formula	case	functional	remark	Au 4f core-level shift with respect to Au_Ga in the -2 charge state [eV]	Au 4f BE shift due to initial-state effects, relative to the Au-on-Ga defect at q = -2 [eV]	Au 4f XPS shift due to final-state effects (referenced to gold substituting for gallium in the -2 charge state) [eV]
zincblende gallium arsenide	Au interstitial, charge +1, atom: Au with 3 Ga at 2.54 to 2.56 Å and 3 As at 2.55 Å, part of the defect	r²SCAN ΔSCF	such values missed their lab check, which had only other elements; one k-point can split like atoms by about 0.3 eV; the frozen core may make Au's shifts too large	2.39	2.21	0.18